Within r2SCAN+rVV10, an antiparallel bilayer of GaS in AbbA CbbC stacking (sites lettered from the bottom, anions in capitals) (remark: not checked against measurements) is found to have an energy relative to AbbA BaaB stacking of 3.39 meV per unit cell.